Simulation summary

At the RPBE on rescaled r²SCAN geometries level, one H atom captured by the Si monovacancy in tantalum disilicide in P6₂22, No. 180 (2 Ta and 2 Si around the H atom, energy to form the vacancy counted, H₂ gas as the H source, removed Si placed in a pure Si reservoir) (remark: not checked against measurements) shows a dissolution energy neglecting zero-point vibrations of 1.99 eV and an E_sol incl. r2SCAN ZPE of 2.03 eV. According to r²SCAN, a Pd substitutional on Nb (Pd_Nb) in diniobium nitride in P3̄1m, No. 162 (remark: not checked against measurements) has a Pd impurity formation energy, referenced to bulk Pd and bulk Nb of 2.34 eV. According to RPBE on rescaled r²SCAN geometries, O trapped at a vacancy of N in Nb4N3 in I4/mmm (the lowest of the inequivalent N sites, O next to 6 Nb, including the vacancy's formation, O taken from O2 gas, removed N referred to the pure element) (remark: not checked against measurements) has a dissolution energy neglecting zero-point vibrations of -1.29 eV and an E_sol incl. r2SCAN ZPE of -1.26 eV. At the r²SCAN+rVV10 level, one Ar atom in GeSe glass (lowest-energy site in one cell, centered 2.19 Å from the nearest atom of the pristine glass, shortest contact Ar–Se 3.14 Å) (remark: not checked against measurements; a learned potential made the glass; bonds of the glass change) shows a solution energy (relative to the free gas, negative if bound) of 0.44 eV and a zero-point energy correction to the solution energy of 0.02 eV. According to optB86b-vdW on r²SCAN geometries, a Sb substitutional on O (Sb_O) in iridium oxide in P4₂/mnm, No. 136 (chemical potentials bounded by the elemental phases or spontaneous vacancy formation, competing compounds not considered) (remark: not checked against measurements) has a defect formation energy of dissolved Sb, Ir-rich chemical potentials, bulk Sb reference of 5.93 eV and a defect formation energy of dissolved Sb, O-rich chemical potentials, bulk Sb reference of 7.35 eV. At the optB86b-vdW on r²SCAN geometries level, a Ga substitutional on N (Ga_N) in titanium nitride in Fm3̄m, No. 225 (chemical potentials bounded by the elemental phases or spontaneous vacancy formation, competing compounds not considered) (remark: not checked against measurements) shows a defect formation energy of dissolved Ga, Ti-rich chemical potentials, bulk Ga reference of 4.41 eV and a defect formation energy of dissolved Ga, N-rich chemical potentials, bulk Ga reference of 6.93 eV. At the PBE0-D3(BJ) on r²SCAN+rVV10 geometries level, one triplet O2 molecule in borosilicate glass (Si₃₀B₈O₇₂ model, Si:B = 15:4) (lowest-energy site in one cell, centered 3.22 Å from the nearest atom of the pristine glass, shortest contact O–B 3.16 Å) (remark: not checked against measurements; the glass is a bond-switching model; the search can miss sites where the gas takes an electron or reacts) shows a solution energy (relative to the free gas, negative if bound) of -0.22 eV. According to r²SCAN, an interstitial Co atom (Coᵢ) in ruthenium monosilicide in Pm3̄m, No. 221 (remark: not checked against measurements; a structure wasn't relaxed in its final electronic state) has a dissolution energy of Co, referenced to bulk Co of 5.82 eV. At the r²SCAN level, Br trapped at a vacancy of Co in CoSi in P213 (Br next to 7 Si and 6 Co, including the vacancy's formation, Br taken from HBr with release of H2, removed Co referred to the pure element) (remark: not checked against measurements) shows a dissolution energy neglecting zero-point vibrations of 8.80 eV and a dissolution energy including zero-point vibrational energy of 8.80 eV. At the PBEsol on r²SCAN geometries level, a substitutional Fe atom (Fe_Zr) in zirconium in P6₃/mmc, No. 194 (remark: not checked against measurements) shows a dissolution energy of Fe, referenced to bulk Fe of 1.06 eV. At the PBEsol on rescaled r²SCAN geometries level, S trapped at a vacancy of Al in Ni2Al3 in P-3m1 (the lowest of the inequivalent Al sites, S next to 5 Ni and 6 Al, including the vacancy's formation, S taken from S2 gas, removed Al referred to the pure element) (remark: not checked against measurements) shows a dissolution energy neglecting zero-point vibrations of 0.49 eV and an E_sol incl. r2SCAN ZPE of 0.50 eV. At the r²SCAN+rVV10 on rescaled r²SCAN geometries level, one I atom captured by the Ta monovacancy in tantalum nitride in P6̄2m, No. 189 (most favorable of the nonequivalent Ta sites, I surrounded by 3 N and 1 Ta, counting the cost of creating the vacancy, I supplied by HI with H₂ evolution, Ta chemical potential from its elemental phase) (remark: not checked against measurements) shows a dissolution energy neglecting zero-point vibrations of 8.14 eV and an E_sol incl. r2SCAN ZPE of 8.16 eV. At the PBEsol on r²SCAN geometries level, Sn on Al's site in V2AlC in P63/mmc (remark: not checked against measurements) shows a Sn impurity formation energy, referenced to bulk Sn and bulk Al of 0.44 eV. At the optB86b-vdW on r²SCAN geometries level, a Re substitutional on Ta (Re_Ta) in tantalum diboride in P6/mmm, No. 191 (remark: not checked against measurements) shows a Re impurity formation energy, referenced to bulk Re and bulk Ta of 2.66 eV. At the PBEsol on r²SCAN geometries level, an Y substitutional on Al (Y_Al) in ruthenium aluminide in Pm3̄m, No. 221 (remark: not checked against measurements) shows an Y impurity formation energy, referenced to bulk Y and bulk Al of 1.83 eV. At the r²SCAN level, Nb_i in a-SiCN:H ([H] = 39 at.%) (charge state +2, E_F at midgap, averaged over the lowest-energy site of each cell) (remark: not checked against measurements; the glass is a bond-switching model; the glass settled further in some cells) shows a dissolution energy relative to bulk Nb of 4.00 eV and an insertion energy relative to an isolated Nb atom of -2.42 eV.